DFT results

| Compound | System | Functional | Remark | Result |
|---|---|---|---|---|
| a single Mg adatom on Ru(0001), with a full layer of H in fcc hollows | unreacted with the surface | r2SCAN+rVV10 | this method missed its lab check | energy gain on adsorption of an isolated atom, E(slab) + E(free atom) − E(adatom/slab) 1.63 eV |
| N_O near the a-Al2O3/a-In3GaZn2O8 interface | 5.3 Å into the amorphous Al2O3 from interface 1, at a site bonded to 4 Al | HSE06 hybrid DFT | one site in one model; this method missed its lab check | thermodynamic transition level ε(+1/0) relative to the valence band maximum of amorphous In3GaZn2O8 1.48 eV; EC − Et (+1/0, a-In3GaZn2O8) 0.78 eV; thermodynamic transition level ε(+1/0) relative to the valence band maximum of amorphous Al2O3 1.57 eV; EC − Et (+1/0, a-Al2O3) 3.87 eV; thermodynamic transition level ε(0/-1) relative to the valence band maximum of amorphous In3GaZn2O8 2.00 eV; EC − Et (0/-1, a-In3GaZn2O8) 0.26 eV |
| baddeleyite (zirconium(IV) oxide) | defect pair of Ge at the Zr position and Si at the Zr position (Ge_{Zr}–Si_{Zr}), charge -1, spin 1/2, about C1 symmetry, nucleus: O with 1 Ge at 1.82 Å and 2 Zr at 2.11 to 2.18 Å, 1.82 Å from the atom with the most spin | HSE06 hybrid DFT | this charge is never the stable one | smallest-magnitude principal value of the ¹⁷O hyperfine tensor -36.3 MHz; ¹⁷O principal hyperfine coupling constant (middle by magnitude) -36.8 MHz; largest-magnitude principal value of the ¹⁷O hyperfine tensor -68.1 MHz; core-polarization contribution to the ¹⁷O isotropic hyperfine coupling constant 7.82 MHz |
| Ga-Zn-O in the amorphous phase (Ga:Zn at. ratio 1:1) | O atom (neighbours Ga at 1.79 Å (which has 4 O), Ga at 1.81 Å (5 O), Zn at 2.03 Å (4 O)), defect-free, quenched sample 3, 1 eV broadening, energy scale calibrated to ZnO's measured peak | LAK with a full core hole on r2SCAN geometries | not checked against measurements; a learned potential made the glass | O K-edge XANES peak height (absolute cross section, peak 1 of 2) 1.02 Mb; oxygen K-edge photoabsorption cross section at peak 2 of 2 0.58 Mb |
| O vacancy near the interface of SiO2 on Si0.75Ge0.25(001) at the in-plane lattice constant of Si | 0.4 Å into the amorphous SiO2 from interface 1, at a site bonded to 2 Si | HSE06 hybrid DFT | one site in one model; one charge is only metastable; this method missed its lab check | thermodynamic transition level ε(+2/0) relative to the valence band maximum of amorphous SiO2 2.38 eV; EC − Et (+2/0, a-SiO2) 5.10 eV; Fermi level position above the Si0.75Ge0.25 VBM where the stable charge state changes between +1 and 0 -2.76 eV; E_CBM(Si0.75Ge0.25) − ε(+1/0) 3.68 eV; thermodynamic transition level ε(+1/0) relative to the valence band maximum of amorphous SiO2 1.01 eV; EC − Et (+1/0, a-SiO2) 6.46 eV |
| zinc-blende aluminium arsenide | missing Al atom (V_{Al}), net spin 3 μB at charge 0 and 2 μB at charge -1 | HISS | the spin is unsure; such values missed their lab check | relaxation energy in charge state 0, from the equilibrium geometry of charge state -1 0.30 eV; Huang–Rhys factor S for relaxation in charge state 0 from the geometry of charge state -1 24; ħΩ (charge 0, 0/-1 configuration coordinate) 11 meV; relaxation energy in charge state -1, from the equilibrium geometry of charge state 0 0.38 eV; Huang–Rhys factor S for relaxation in charge state -1 from the geometry of charge state 0 24; ħΩ (charge -1, 0/-1 configuration coordinate) 15 meV |
| transition state for inward diffusion of B at RhAl(110) with mixed Al/Rh termination | 1.3 B atoms/nm², between its most stable site on the surface and that up to 2.15 Å deep | rev-vdW-DF2 | run without spin, though it may be magnetic | B height above the topmost atoms of the clean surface 0.24 Å; d_min(B–Rh) 2.00 Å; d_min(B–Al) 2.01 Å; B Bader charge -0.93 e |
| COOH* dissociation to CO* + OH* on NiAl(100)-Al | - | harmonic transition-state theory on optB88-vdW//rev-vdW-DF2 | the same calculation in rev-vdW-DF2 missed its lab check on barriers | lg(k_fwd/s⁻¹) at 200 °C 7.3; lg(k_fwd/s⁻¹) at 300 °C 8.3; lg(k_fwd/s⁻¹) at 400 °C 9.1; log10 of the reverse reaction rate per site in s⁻¹ at unit coverages and 300 °C -4.4 |